Crystal & System & Functional & Remark & Binding energy versus interstitial H 4.7 Å into amorphous InGaZnO$_4$, positive if bound, n-type limit with E$_F$ at the a-InGaZnO$_4$ CBM [eV] \\
\hline
substitutional C on an O site with added H near the amorphous Al$_2$O$_3$/amorphous InGaZnO$_4$ interface & in the amorphous InGaZnO$_4$, 0.1 Å away from interface 2 & HSE06 hybrid DFT & one site in one model; includes a wider rearrangement of the stack; an unsure charge correction; its depth differs with its charge; the defect moves or rebonds away from this site; not checked against measurements & -0.26 \\